First-principles data

With r²SCAN, we obtain for intermetallic AgGa4Al7 (P-3m1) an average Bader volume of Ag of 19.1 Å3, an average Bader volume of Ga of 18.7 Å3 and an average Bader volume of Al of 14.7 Å3.
With r²SCAN, we obtain for KHPO3F (P21) an electron m* (∥ b) of 0.55 m₀ and an electron mass transverse to that direction of 0.56 m₀.
Calculations on NbSe2IBr (P-1) with r2SCAN+rVV10 yield a closest Se–Se contact distance of 2.29 Å, a nearest-neighbour bond length d(Nb–Se) of 2.61 Å, a nearest-neighbour bond length d(Nb–Br) of 2.77 Å and a nearest-neighbour bond length d(Nb–I) of 2.99 Å.
With r2SCAN+rVV10 shifted to the HSE06 gap, we obtain for SmTbBr3 (C2/m) a refractive index extrapolated to infinite wavelength of 2.77, a high-frequency dielectric constant ε_∞ of 7.67, an index of refraction at 589 nm of 2.33, a long-wavelength refractive-index anisotropy of 0.273, a 589 nm birefringence of 0.589 and a threshold energy for direct absorption of 1 per micrometer of 1.26 eV.
With r²SCAN, we obtain for the 193Ir Mössbauer spectrum of rhodium iridium telluride (Rh2IrTe6) (C2/m) a chemical isomer shift of Ir relative to iridium metal of -0.71 mm/s.
With r²SCAN, we obtain for CaYbNi4Ge2 (P-6m2) an EFG tensor eigenvalue V_zz for Ca of -3.34 ×10²¹ V/m², a (V_xx − V_yy)/V_zz at the Ca site of 0.00, an unsigned quadrupole coupling constant (QCC) of Ca of 3.29 MHz, a highest ν_NQR(Ca) of 0.705 MHz, an EFG tensor eigenvalue V_zz for Ge of 13.1 ×10²¹ V/m² and a (V_xx − V_yy)/V_zz at the Ge site of 0.00.
Calculations on TiGeSi (Cmcm) with r²SCAN yield an unscreened free-electron (Drude) plasma energy of 3.05 eV, a minimum Drude plasma frequency over polarization directions of 2.00 eV, a lowest plasmon energy ħω_pl of 18.75 eV, a solar absorptance of an opaque sample of 47 %, a visible transmittance T_vis at a film thickness of 10 nm of 18 % and a hyperbolic bandwidth of 0.00 eV.
Calculations on La2MgCu3 (P-3m1) with r²SCAN yield an optical dielectric constant (real part, 633 nm) of -5.0 and a dielectric loss factor ε″ at 633 nm wavelength of 18.